Calculated properties

compound  symmetry  system  functional  remark  result
Ni3Al  Pm-3m  randomly placed interstitial O atoms, 5.8 per 100 lattice sites, begun with parallel moments  PBEsol  -  closest O···O contact 2.47 angstrom; smallest separation between any oxygen atom and its nearest aluminum neighbour 1.87 angstrom; smallest separation between any oxygen atom and its nearest nickel neighbour 1.83 angstrom; closest Al···Al contact 3.20 angstrom; smallest separation between any aluminum atom and its nearest nickel neighbour 2.30 angstrom; closest Ni···Ni contact 2.37 angstrom
amorphous Ti30Si45O25  -  melt-quenched  PBEsol  its elements have begun to separate, so it may depend on the cell's size; a learned potential made the glass  smallest distance between two oxygen atoms 2.36 angstrom; minimum O–Ti pair distance r_min 1.78 angstrom; minimum O–Si pair distance r_min 1.59 angstrom; smallest distance between two titanium atoms 2.75 angstrom; minimum Ti–Si pair distance r_min 2.40 angstrom; smallest distance between two silicon atoms 2.27 angstrom
amorphous Ti36Si54O10  -  melt-quenched  PBEsol  not fully relaxed; a learned potential made the glass  smallest distance between two oxygen atoms 2.44 angstrom; minimum O–Ti pair distance r_min 1.88 angstrom; minimum O–Si pair distance r_min 1.71 angstrom; smallest distance between two titanium atoms 2.72 angstrom; minimum Ti–Si pair distance r_min 2.41 angstrom; smallest distance between two silicon atoms 2.26 angstrom